DFT results

r2SCAN gives potassium trithionate (K2S3O6) [Pnma, #62] a shear modulus of 8.7 GPa, a Young's modulus of 22.5 GPa, a Poisson ratio of 0.30, a density of 2.33 g/cm³, a hydrostatic bulk modulus of 17.7 GPa and a universal anisotropy index of 0.56. Measurements on it find a density of 2.32 g/cm³ (K5_1 type).
r2SCAN predicts that Rh2CuInB [P4/mmm] has a shear modulus of 69.1 GPa, a Young's modulus of 185 GPa, a Poisson ratio of 0.34, a density of 9.72 g/cm³, a hydrostatic bulk modulus of 188 GPa and a universal anisotropy index of 2.4.
r2SCAN predicts that AlGa4Fe [I4/mcm, #140] has a shear modulus of 50.1 GPa, a Young's modulus of 126 GPa, a Poisson ratio of 0.26, a density of 6.34 g/cm³, a hydrostatic bulk modulus of 86.8 GPa and a universal anisotropy index of 0.19.
r2SCAN gives ZnCd2O3 [Imm2, #44] a shear modulus of 21.9 GPa, a Young's modulus of 61.8 GPa, a Poisson ratio of 0.41, a density of 6.40 g/cm³, a hydrostatic bulk modulus of 119 GPa and a universal anisotropy index of 2.7.
r2SCAN gives ZnPd2Si [Cmcm, #63] a shear modulus of 45.6 GPa, a Young's modulus of 124 GPa, a Poisson ratio of 0.36, a density of 8.94 g/cm³, a hydrostatic bulk modulus of 143 GPa and a universal anisotropy index of 0.89.
r2SCAN gives Sn8RhLa2 [P4/mmm, #123] a shear modulus of 34.6 GPa, a Young's modulus of 88.9 GPa, a Poisson ratio of 0.28, a density of 7.78 g/cm³, a hydrostatic bulk modulus of 68.4 GPa and a universal anisotropy index of 0.05.
r2SCAN predicts that ordered Mg0.5Zn2.5Ti2 [P4/mmm, #123] has a shear modulus of 62.4 GPa, a Young's modulus of 155 GPa, a Poisson ratio of 0.24, a density of 5.76 g/cm³, a hydrostatic bulk modulus of 101 GPa and a universal anisotropy index of 1.2.
r2SCAN+rVV10 predicts that Ba4ZrAs4 [P42/nmc] has a shear modulus of 16.6 GPa, a Young's modulus of 43.8 GPa, a Poisson ratio of 0.32, a density of 4.93 g/cm³, a hydrostatic bulk modulus of 39.7 GPa and a universal anisotropy index of 0.50.
r2SCAN gives Pt9NbMg2 [P4/mmm, #123] a shear modulus of 99.3 GPa, a Young's modulus of 260 GPa, a Poisson ratio of 0.31, a density of 17.2 g/cm³, a hydrostatic bulk modulus of 224 GPa and a universal anisotropy index of 0.28.
r2SCAN+rVV10 gives MgSrBaP2 [Cmc21, #36] a shear modulus of 29.1 GPa, a Young's modulus of 72.0 GPa, a Poisson ratio of 0.24, a density of 3.66 g/cm³, a hydrostatic bulk modulus of 44.4 GPa and a universal anisotropy index of 0.43.
r2SCAN predicts that CuTiP [Pnma, #62] has a shear modulus of 85.8 GPa, a Young's modulus of 220 GPa, a Poisson ratio of 0.28, a density of 6.04 g/cm³, a hydrostatic bulk modulus of 167 GPa and a universal anisotropy index of 0.14.
r2SCAN gives Ti2MoIn [P4/mmm] a shear modulus of 62.0 GPa, a Young's modulus of 162 GPa, a Poisson ratio of 0.30, a density of 7.32 g/cm³, a hydrostatic bulk modulus of 135 GPa and a universal anisotropy index of 0.10.
r2SCAN predicts that EuFe4P12 [Im-3] has a shear modulus of 132 GPa, a Young's modulus of 309 GPa, a Poisson ratio of 0.17, a density of 5.25 g/cm³, a hydrostatic bulk modulus of 157 GPa and a universal anisotropy index of 0.01.
r2SCAN predicts that sodium hexafluorobismuthate (NaBiF6) [R-3, #148] has a shear modulus of 9.3 GPa, a Young's modulus of 21.8 GPa, a Poisson ratio of 0.18, a density of 4.59 g/cm³, a hydrostatic bulk modulus of 10.0 GPa and a universal anisotropy index of 5.0.
r2SCAN predicts that Ru4ThP12 [Im-3, #204] has a shear modulus of 128 GPa, a Young's modulus of 310 GPa, a Poisson ratio of 0.21, a density of 6.36 g/cm³, a hydrostatic bulk modulus of 178 GPa and a universal anisotropy index of 0.00.
r2SCAN predicts that La2CoNi [Amm2] has a shear modulus of 15.6 GPa, a Young's modulus of 41.5 GPa, a Poisson ratio of 0.33, a density of 6.81 g/cm³, a hydrostatic bulk modulus of 38.8 GPa and a universal anisotropy index of 0.34.